{"compound": "Sr2Ca6Pt", "space_group": "Fm-3m, No. 225", "method": "r2SCAN meta-GGA", "local magnetic moment on Sr [Bohr magnetons]": 0.08, "local magnetic moment on Pt [Bohr magnetons]": 0.04}
{"compound": "LaPt2Cu3", "space_group": "Cmmm, No. 65", "method": "r2SCAN meta-GGA", "La 5d PDOS per atom integrated over occupied states": 2.1, "DOS-weighted average of E − E_F over occupied La 5d states [eV]": -3.44, "La 4f PDOS per atom integrated over occupied states": 0.2, "DOS-weighted average of E − E_F over occupied La 4f states [eV]": -2.60, "Pt 5d PDOS per atom integrated over occupied states": 9.1, "DOS-weighted average of E − E_F over occupied Pt 5d states [eV]": -3.46}
{"compound": "Sr8AgBi5", "space_group": "I-4, No. 82", "method": "r2SCAN+rVV10", "closest Sr–Bi contact distance [Å]": 3.33, "closest Sr–Ag contact distance [Å]": 3.44}
{"compound": "Mg2Pt2Zn3", "space_group": "C2/m, No. 12", "method": "r2SCAN meta-GGA", "C11 [GPa]": 111, "C12 [GPa]": 82.1, "C13 [GPa]": 66.8, "C22 [GPa]": 158, "C23 [GPa]": 101, "C33 [GPa]": 122}
{"compound": "Hf2Ti4Sn3N3", "space_group": "C2/c, No. 15", "method": "r2SCAN meta-GGA", "DOS at the Fermi level (SOC included) [per eV per atom]": 0.58}
{"compound": "BaBi5", "space_group": "Cmmm, No. 65", "method": "r2SCAN+rVV10", "absorptive part of the interband relative permittivity at 3 eV": 11, "absorptive part of the interband relative permittivity at 5 eV": 4.4}
{"compound": "AuSn3Se4", "space_group": "I4/mmm, No. 139", "method": "r2SCAN+rVV10", "absorptive part of the interband relative permittivity at 3 eV": 17, "absorptive part of the interband relative permittivity at 5 eV": 5.5}
{"compound": "CuRuO4", "space_group": "P2_1/c, No. 14", "method": "r2SCAN meta-GGA", "heat of formation [eV/atom]": -0.85}
{"compound": "YBi", "space_group": "P63/mmc", "method": "r2SCAN+rVV10", "optical reflectivity R at 450 nm [%]": 43, "optical reflectivity R at 550 nm [%]": 40, "optical reflectivity R at 633 nm [%]": 40, "optical reflectivity R at 650 nm [%]": 39}
{"compound": "TiRhZn2", "space_group": "P2_1/m, No. 11", "method": "r2SCAN meta-GGA", "small-sphere absorption in water over the 400–700 nm range [μm²/μm³]": 13, "small-sphere absorption in water over the 700–1350 nm range [μm²/μm³]": 4.9}
{"compound": "La4Rh3Cu", "space_group": "Pmm2, No. 25", "method": "r2SCAN meta-GGA", "optical reflectivity R at 450 nm [%]": 53, "optical reflectivity R at 550 nm [%]": 55, "optical reflectivity R at 633 nm [%]": 56, "optical reflectivity R at 650 nm [%]": 56}
{"compound": "Rb4U3SnO12", "space_group": "Im-3m, No. 229", "method": "r2SCAN shifted to the HSE06 gap + spin-orbit coupling", "absorption coefficient at 589 nm from direct transitions [per μm]": 0.00, "ideal solar cell efficiency for a 0.5 μm thick absorber with direct absorption only [%]": 12.7}
{"compound": "YGeF7", "space_group": "P2_1/c, No. 14", "method": "r2SCAN meta-GGA", "energy above hull (E_hull) [meV per atom]": 0.0, "cohesive energy of the solid [eV/atom]": 5.06, "ρ [g/cm³]": 4.18}
{"compound": "Sr2TaWO6", "space_group": "Fm-3m", "method": "r2SCAN+U", "average QTAIM atomic volume of Sr [Å^3]": 16.6, "average QTAIM atomic volume of W [Å^3]": 12.0, "average QTAIM atomic volume of Ta [Å^3]": 8.8, "average QTAIM atomic volume of O [Å^3]": 13.1}
{"compound": "K2CoBr4", "space_group": "P21/m", "method": "r2SCAN+U+rVV10", "energy separation to the next valence band of the same spin [eV]": 0.00}
{"compound": "CrV3O8", "space_group": "Cm, No. 8", "method": "r2SCAN+U", "Bader partial charge averaged over Cr sites [e]": 1.95, "Bader partial charge averaged over V sites [e]": 2.25, "Bader partial charge averaged over O sites [e]": -1.09}